r2SCAN predicts that FePtCu₂(1 0 0) surface (space group I-4m2) (slab thickness = 7.4 Å) has a density of states within about 0.2 eV of the Fermi level of 0.628 states/eV per atom, a spin polarisation near the Fermi level of -54.68 % and a largest spin moment on one atom of 3.437 μB. PET-OMat-S (machine-learned potential) gives Mg4In5Ga (space group P4/mmm) (remark: without LO-TO splitting) a highest zone-center phonon of 184 cm-1. PET-OMat-S (machine-learned potential) predicts that the neutral Mg_Sn defect in MgGaSnN₃ (space group Cc) (36 atoms per supercell, pure elements as reference) has a formation energy of 1.4 eV. r2SCAN predicts that the Pb_In defect (site 2 of 8) in In₈N₅As₃ (space group P3m1) (1-in-24 replacement) has a lattice constant a of 3.819 Å, a lattice constant c of 25.34 Å, a mean distance from the doped site to its 3 nearest neighbours of 2.486 Å and a change in volume per atom of 1.461 %. MS0 gives TiRuSi(1 0 0) surface (space group Pnma) (slab thickness = 9.0 Å) (remark: doubtful: it includes the strain energy of another functional's geometry) a surface energy of 2.9 J/m2. PBEsol gives the neutral V_Y defect (site 1 of 2) in Y₂InAlN₄ (space group Pm) (calculated in a cell of 32 atoms) a net spin moment of the cell of 3 μB and a largest spin moment on one atom of 0.501 μB. r2SCAN predicts that a 2D form of Ga₃SeS₂ (remark: doubtful) has an ionization potential of 6.2 eV. PET-OMAD-S (machine-learned potential) predicts that Ti₂VIr₃ (space group P4/mmm) has an elastic constant C44 of 79.44 GPa, a Poisson's ratio (Hill average) of 0.343, a longitudinal speed of sound in a polycrystal of 5.043 km/s, a transverse speed of sound in a polycrystal of 2.468 km/s and an elastic Debye temperature of 340.9 K.